Q: What does PBEsol give for an isolated tungsten adatom on a two-layer pseudomorphic tungsten film on the (110) surface of molybdenum (remark: the same calculation in r2SCAN+rVV10 missed its lab check on metal adatoms; the added element's arrangement is assumed)?
A: The adsorption energy from the free atom (negative if bound) is -7.517 eV.